DFT results

r2SCAN predicts that Ba2NiTiO6 (No. 166) has a V/N of 12.8 Å3/atom.
r2SCAN gives Ti3Fe2Co2Si (No. 115) (remark: the magnetic order is undecided) a net magnetization of 0.25 μB/atom.
HSE06 gives KCrTe2 (No. 160) a calculated band gap of 0.70 eV.
r2SCAN+rVV10 predicts that TaPO2N2 (No. 63) has a ΔE_f of -1.78 eV per atom.
r2SCAN gives BiMn4O3(SeO3)3 (No. 1) a calculated smallest valence-to-conduction band separation at the same k-point of 0.82 eV.
r2SCAN+rVV10 gives CsInI2 (No. 123) a V/N of 41.1 Å3/atom.
PBEsol+DMFT at 600 K predicts that KTl2PdCl5 (No. 123) (double counting: following, kelvin: 600) has a magnetic-ion character at the poorer band edge in DMFT, set to 0 if gapless or if a wide band determines the gap of 0.0 %.
rev-vdW-DF2 gives SiF4 (No. 217) a ΔE_f of -3.19 eV per atom.